Simulation summary

gas-phase abstraction MoH2(EtCp)2 + H → MoH(EtCp)2 + H2 / PBE0-D3(BJ)//ωB97X-D3(BJ) (remark: the same calculation in ωB97M-V missed its lab check on transition metals' reaction enthalpies) / ΔH_r(T = 298 K): -144.5 kJ/mol
N solute at the CSL-matched Cu(111)‖Ti(0001) interface, most stable site, one solute atom per 0.66 nm², matched at 4:3 surface cells, rotated by 30°, Ti strained by -0.6% and -0.6% / DFT (r2SCAN) (remark: an idealized interface, with no sites tried inside the Ti; a lower, rearranged form isn't counted) / r_min(N–Ti) measured from the solute: 1.87 angstrom / V_Voronoi of the N solute: 10.4 Å^3
In-Ga-O in the amorphous phase (In:Ga at. ratio 1:5), O atom (bonded to 4 Ga; 2.75 Å from the defect) at an O vacancy (charge +2; the missing O was bonded to 1 In and 2 Ga; nearest metals Ga at 2.2 Å, In at 2.3 Å, Ga at 2.7 Å, Ga at 2.9 Å and Ga at 3.3 Å) / DFT (r2SCAN) (remark: not checked against measurements; a learned potential made the glass; without the cell's charged background, about 0.2 eV higher per unit of positive charge; with the core hole its sign may differ) / initial-state oxygen 1s core-electron binding energy minus its mean value in the film without defects: 0.35 eV / change in the atom's initial-state O 1s binding energy on introducing the defect: 0.33 eV
(0001) surface of β-Si3N4 bearing 6.0 NH2 and 6.0 NH per square nanometer, gain peak (mostly the scissor of NH2 bonded to Hf) in the infrared difference spectrum (after less before, reacting groups only, field normal to the surface, 20 cm-1 line width) of the step N-Hf(NH2)(NEtMe)2* + NH3 → N-Hf(NH2)2(NEtMe)* + HNEtMe (earlier: Hf(NEtMe)4 binds at N-H and loses NEtMe as HNEtMe, then NH3 replaces the grafted group's NEtMe with NH2, releasing HNEtMe), 1.5 nm² per periodic cell / r²SCAN+rVV10 (remark: not checked against measurements; the product may have lower forms) / infrared intensity per cell of a single line as high as the gain peak: 21 km/mol